DFT results

## Al3InN8Sc4 (C2/m, no. 12), uniaxial [100] strain of +1%, laterally clamped
PET-OMat-S (machine-learned potential) results
strain energy per atom: 1.038 meV/atom
axial stress under uniaxial loading (tensile positive): 3.075 GPa

## HfS8Sn3 (P-3m1, no. 164), in the unit cell of HfSn3Se8
PBE+D3(BJ) results
calculated direct band gap: 0.432 eV

## Au3InNi3Sn (Pmm2, no. 25)
LDA results
E_form: 0.24 eV/atom

## O2P2S (I4/mmm, no. 139)
LDA results
remark: doubtful
D(E) averaged from about 0.2 eV below to about 0.2 eV above EF: 0.058 states/eV per atom